Compound  Space group  Method  Result
ZnZrPbO5  P-1  SevenNet-0 (machine-learned potential)  formation energy per atom -1.9 eV per atom
LaSeO3Cl  P21/m, No. 11  HISS  Debye characteristic temperature from elastic data 231.7 K